Simulation summary

According to r2SCAN+rVV10, Ba2IrNiO6 [Fm-3m] (+3% biaxial strain in the (001) plane) has a V/N of 13.3 A^3/atom.
According to r2SCAN+D3(BJ), GeSiC₂ [P-6m2, hexagonal] (+1% axial strain in the [1-100] direction) has a V/N of 15.1 A^3/atom.
At the PBEsol level, MgHg₃Te₄ [R3m, rhombohedral] shows a V/N of 34.2 A^3/atom.
According to r2SCAN+SOC, TiZrWN₃ [P-6, hexagonal] has a V/N of 10.6 A^3/atom.